Calculated properties

Within LAK on r²SCAN geometries, an O atom (bonded to 1 In and 3 Zn; 3.35 Å from the defect) at interstitial H (charge +1; as a hydroxyl; nearest metals Zn at 2.5 Å, In at 2.6 Å, Zn at 2.6 Å, In at 2.8 Å and In at 3.0 Å) in low-density amorphous InGaZnO4 (4.75 g/cm³) (remark: such values missed their lab check; a learned potential made the glass) is found to have a quadrupole coupling C_Q of ¹⁷O of -2.79 MHz.